We ran r2SCAN on the (1 0 0) surface of Ti1 V1 W1 [#129] (thickness t = 7.7 Å) and found that its average DOS within approximately ±0.2 eV of the Fermi level is 0.925 states/eV per atom.
We ran PBE0 on HP-clinoenstatite MgSiO<sub>3</sub> and found that its calculated widest DOS gap near the Fermi level E<sub>F</sub> is 7.365 eV and its calculated energy gap between occupied and unoccupied states is 7.365 eV. When MgSiO3 (enstatite, Pbca) is measured, the band gap is 8.8 eV (300 K, normal-incidence specular reflectance).
We ran LDA on a neutral vacant oxygen site (Va<sub>O</sub>) in Al1 C1 O1 Y1 [#186] (32-atom host supercell, chemical potentials taken from the elemental phases) (remark: doubtful: it includes the strain energy of another functional's geometry) and found that its defect formation energy is 6.67 eV.
We ran HSE06 on the (0 1 0) surface of Mg1 Pd4 Pt1 [#65] (thickness t = 11.6 Å) and found that its average DOS within approximately ±0.2 eV of the Fermi level is 0.722 states/eV per atom.
When a nanosheet of F2 O2 U1 [#166] (2L) is calculated with r²SCAN+D3(BJ), the cleavage energy is 0.21 J/m2.
When a nanosheet of Ga1 Ni5 Se2 [#139] (2L) is calculated with HISS, the calculated bandgap is 0.00 eV.
We ran HSE06 on Cd1 In2 Se4 [#121] and found that its calculated widest DOS gap near the Fermi level E<sub>F</sub> is 1.739 eV and its calculated energy gap between occupied and unoccupied states is 1.739 eV. As measured, Cd1 In2 Se4 (phase not stated) has a band gap of 1.51 eV (indirect).
We ran r2SCAN on the (001) surface of Fe2Al [I41/amd] (11.2 Å film) and found that its work function Φ is 4.56 eV.